DFT results

Formula  Case  Functional  Remark  Log10 of an upper bound on the rate constant in cm³ molecule⁻¹ s⁻¹ (100 °C, high-pressure limit)  Log10 of an upper bound on the rate constant in cm³ molecule⁻¹ s⁻¹ (200 °C, high-pressure limit)  Log10 of an upper bound on the rate constant in cm³ molecule⁻¹ s⁻¹ (300 °C, high-pressure limit)  Log10 of an upper bound on the rate constant in cm³ molecule⁻¹ s⁻¹ (400 °C, high-pressure limit)
gas-phase protolysis Ru(acac)2(CO)2 + CH3CH(CH3)OH → Ru(CH3CH(CH3)O)(acac)(CO)2 + Hacac  Hacac: acetylacetone (enol), acac: acetylacetonate  collision-limit rate theory on ωB97M-V//ωB97X-D3(BJ)  this method missed its lab check on rates; no saddle was found, and the real rate may be far lower  -29.1  -24.7  -21.9  -19.9
the gas-phase ligand exchange IrCl(CO)3 + Al(N(CH3)2)3 → Ir(N(CH3)2)(CO)3 + Al(N(CH3)2)2Cl  -  collision-limit rate theory on PW6B95-D3(BJ)//ωB97X-D3(BJ)  not checked against measurements; no saddle was found, and the real rate may be far lower; the pair may be trapped as a complex  -11.0  -10.6  -10.3  -10.2
ligand-exchange pathway from HfH2I2 + SiH4 to HfH3I + SiH3I in the gas phase  -  collision-limit rate theory on PBE0-D3(BJ)//ωB97X-D3(BJ)  not checked against measurements; no saddle was found, and the real rate may be far lower; a second search found a slower path, over a saddle  -26.5  -22.6  -20.1  -18.4
gas-phase reaction Sc(NH2)2Cl + NH3 → Sc(NH2)3 + HCl  -  collision-limit rate theory on r2SCAN-D4//ωB97X-D3(BJ)  the same calculation in ωB97M-V missed its lab check on rates; no saddle was found, and the real rate may be far lower; the pair may be trapped as a complex  -27.4  -23.6  -21.0  -19.2